At the r²SCAN level, SiBCNH₃Cl₅ (space group No. 11) shows a formation energy of -0.90 eV per atom.
At the r²SCAN+rVV10 level, KCaSiO3(OH) (space group P21) shows a formation energy of -2.65 eV per atom.